a 5-layer stack of WSe2 in AbA BcB CaC BcB AbA stacking, sites lettered from the bottom, anions in capitals
functional: HSE06-D3(BJ) on r2SCAN+rVV10 geometries
remark: not checked against measurements
electrostatic potential jump from the vacuum below to the vacuum above: 0.0 mV
P_2D (out of plane, positive upward): 0.000 pC/m

bilayer α-In<sub>2</sub>Se<sub>3</sub> with AbBcA BaCcB stacking (tetrahedral sides facing away from each other), under a vertical pressure of 2 GPa, sites lettered from the bottom, anions in capitals
functional: HSE06-D3(BJ) on r2SCAN+rVV10 geometries
remark: not checked against measurements; a layer's own planes slip at some shifts, so it may keep its form only by symmetry
electrostatic potential jump from the vacuum below to the vacuum above: 28.3 mV

parallel bilayer of HfS2 on GaS in AbbA AbC stacking, sites lettered from the bottom, anions in capitals, strained to a common lattice
functional: HSE06-D3(BJ) on r2SCAN+rVV10 geometries
remark: not checked against measurements
electrostatic potential jump from the vacuum below to the vacuum above: -74.3 mV

bilayer of α-In2Se3-type Ga2Se3 (fourfold side down) in AbBcA BcCaB stacking, sites lettered from the bottom, anions in capitals
functional: r2SCAN+rVV10
remark: not checked against measurements
electrostatic potential jump from the vacuum below to the vacuum above: -2478.6 mV
net number of electrons transferred per unit area from the lower layer to the upper layer: -2.11 ×10¹² cm⁻²

Ab Bc-stacked BN bilayer at 0° twist, at +2% biaxial strain, sites lettered from the bottom, anions in capitals
functional: optB86b-vdW
remark: not checked against measurements
electrostatic potential jump from the vacuum below to the vacuum above: 154.0 mV
in-plane rigid-layer mode frequency: 36.8 cm⁻¹
rigid-layer compressional mode frequency: 87.7 cm⁻¹
V<sub>top</sub> − V<sub>bottom</sub> (mean electrostatic potential at each layer's atoms): 149.3 mV

parallel bilayer of SnSe2 on ZrSe2 in AbC CaB stacking, sites lettered from the bottom, anions in capitals, strained to a common lattice
functional: HSE06-D3(BJ) on r2SCAN+rVV10 geometries
remark: not checked against measurements
electrostatic potential jump from the vacuum below to the vacuum above: 84.0 mV

WSe<sub>2</sub>/MoSe<sub>2</sub>/WSe<sub>2</sub> van der Waals heterostructure with the bottom-to-top stacking sequence AbA/BcB/CbC, sites lettered from the bottom, anions in capitals, strained to a common lattice
functional: HSE06-D3(BJ) on r2SCAN+rVV10 geometries
remark: not checked against measurements
electrostatic potential jump from the vacuum below to the vacuum above: -46.3 mV
P_2D (out of plane, positive upward): -0.410 pC/m

a bilayer of H-MoSTe (Te-Mo-S from the bottom) on WSe2 in AbA BaB stacking, sites lettered from the bottom, anions in capitals, strained to a common lattice
functional: rev-vdW-DF2 in Quantum ESPRESSO on VASP's geometries
remark: not checked against measurements; a Janus layer's step is sensitive to this code's pseudopotentials
electrostatic potential jump from the vacuum below to the vacuum above: -1337.1 mV

parallel bilayer InSe with AbbA BccB stacking, at +4% biaxial strain, sites lettered from the bottom, anions in capitals
functional: HSE06-D3(BJ) on r2SCAN+rVV10 geometries
remark: not checked against measurements
electrostatic potential jump from the vacuum below to the vacuum above: 31.2 mV

antiparallel bilayer of GaSe-type AlTe on InSe in AbbA AccA stacking, sites lettered from the bottom, anions in capitals, strained to a common lattice
functional: HSE06-D3(BJ) on r2SCAN+rVV10 geometries
remark: not checked against measurements
electrostatic potential jump from the vacuum below to the vacuum above: 41.1 mV

antiparallel SnS<sub>2</sub> homobilayer with the stacking sequence AbC AcB, at -4% biaxial strain, sites lettered from the bottom, anions in capitals
functional: optB86b-vdW
remark: not checked against measurements
electrostatic potential jump from the vacuum below to the vacuum above: 4.3 mV
in-plane rigid-layer mode frequency: 18.0 cm⁻¹
rigid-layer compressional mode frequency: 32.1 cm⁻¹
V<sub>top</sub> − V<sub>bottom</sub> (mean electrostatic potential at each layer's atoms): 5.9 mV

an antiparallel bilayer of SnS2 on HfS2 in AbC AcB stacking, sites lettered from the bottom, anions in capitals, strained to a common lattice
functional: optB86b-vdW
remark: not checked against measurements
electrostatic potential jump from the vacuum below to the vacuum above: 10.0 mV
in-plane rigid-layer mode frequency: 17.2 cm⁻¹
rigid-layer compressional mode frequency: 32.8 cm⁻¹

a 3-layer stack of WS2 in AbA BcB CaC stacking, sites lettered from the bottom, anions in capitals
functional: HSE06-D3(BJ) on r2SCAN+rVV10 geometries
remark: not checked against measurements
electrostatic potential jump from the vacuum below to the vacuum above: -97.0 mV
P_2D (out of plane, positive upward): -0.859 pC/m

a parallel bilayer of GaS on H-MoTe2 in AbA BccB stacking, sites lettered from the bottom, anions in capitals, strained to a common lattice
functional: rev-vdW-DF2
remark: not checked against measurements
electrostatic potential jump from the vacuum below to the vacuum above: -27.2 mV
in-plane rigid-layer mode frequency: 16.7 cm⁻¹
rigid-layer compressional mode frequency: 27.3 cm⁻¹

a bilayer of WSSe (S-W-Se from the bottom) on WSe2 in AbA AcA stacking, sites lettered from the bottom, anions in capitals, strained to a common lattice
functional: rev-vdW-DF2
remark: not checked against measurements
electrostatic potential jump from the vacuum below to the vacuum above: 664.8 mV

polar AbA BcB configuration of parallel bilayer MoS<sub>2</sub>, under a vertical pressure of 4 GPa, sites lettered from the bottom, anions in capitals
functional: rev-vdW-DF2
remark: not checked against measurements
electrostatic potential jump from the vacuum below to the vacuum above: -112.1 mV
in-plane rigid-layer mode frequency: 34.8 cm⁻¹
rigid-layer compressional mode frequency: 58.7 cm⁻¹
valence-band splitting Δ<sub>v</sub>(K) between the two highest bands: 126 meV
V<sub>top</sub> − V<sub>bottom</sub> (mean electrostatic potential at each layer's atoms): -108.8 mV